Computed values

According to PBEsol on HSE06 geometries, the F_O–Vac_O pair in monoclinic HfO2 [No. 14] (charge 0, spin 1/2, on the O site with 4 Hf at a mean 2.20 Å and the O site with 3 Hf at a mean 2.08 Å, about C1 symmetry, nucleus: F with 3 Hf at 2.13 to 2.26 Å, part of the defect, 2.21 Å from the atom with the most spin) has a net spin on the atom (in its Voronoi cell) of 0.044 electrons. At the DD-PBE0 on HSE06 geometries level, Ta_i in diamond cubic Si (charge 0, spin 1/2, about C3v symmetry, nucleus: Si with 4 Si at 2.35 to 2.48 Å and 1 Ta at 2.73 Å, 2.73 Å from the atom with the most spin, mean of 3 alike) (remark: sensitive to the k-mesh) shows a net spin on the atom (in its Voronoi cell) of 0.070 electrons.